* diamond cubic silicon in Fd-3m, Se–Se complex (SeSi–SeSi), charge +2, atom: Se with 3 Si at 2.39 to 2.40 Å, part of the defect: HSE06 ΔSCF on r2SCAN geometries (remark: such values missed their lab check, which had only other elements; one k-point can split like atoms by about 0.3 eV; less sure, as charge may have moved towards the hole) ΔEB(Se 3d) relative to Se_Si (q = 0) 0.49 eV